Task: estimate the r²SCAN with HSE06 band edges result for the Tc<sub>3</sub>Ir/a-HfO<sub>2</sub> interface (remark: a learned potential made the glass; doubtful).
Answer: p-SBH 3.71 eV

Q: What does r²SCAN with HSE06 band edges give for the Ti<sub>3</sub>Ru/a-HfO<sub>2</sub> interface (remark: a learned potential made the glass; doubtful)?
A: The p-SBH is 4.26 eV.

Task: estimate the r²SCAN+rVV10 with HSE06 band edges result for Ag (111)/single-layer BiOCl (remark: this method failed a lab check: a barrier's change between two contacts, against spectra).
Answer: p-SBH 3.80 eV

Task: estimate the r²SCAN with hybrid band edges result for a-Sc<sub>0.9</sub>Ti<sub>0.1</sub>O<sub>1.55</sub> in contact with 4H-SiC (remark: a learned potential made the glass).
Answer: valence band step from Sc<sub>0.9</sub>Ti<sub>0.1</sub>O<sub>1.55</sub> to 4H-SiC 2.22 eV

Q: What does r²SCAN with HSE06 band edges give for Hf3W on amorphous ZrO2 (remark: a learned potential made the glass; doubtful)?
A: The p-SBH is 4.17 eV.

Task: estimate the r²SCAN with hybrid band edges result for a-Hf<sub>0.6</sub>Ta<sub>0.4</sub>O<sub>1.6</sub>N<sub>0.4</sub> in contact with 4H-SiC (remark: a learned potential made the glass).
Answer: valence band step from Hf<sub>0.6</sub>Ta<sub>0.4</sub>O<sub>1.6</sub>N<sub>0.4</sub> to 4H-SiC 1.37 eV

Task: estimate the r²SCAN with HSE06 band edges result for the IrSi/a-Al<sub>2</sub>O<sub>3</sub> interface (remark: a learned potential made the glass; doubtful).
Answer: p-SBH 3.98 eV

Task: estimate the r²SCAN with HSE06 band edges result for the Au<sub>3</sub>Hf/a-HfO<sub>2</sub> interface (remark: a learned potential made the glass; doubtful).
Answer: p-SBH 4.01 eV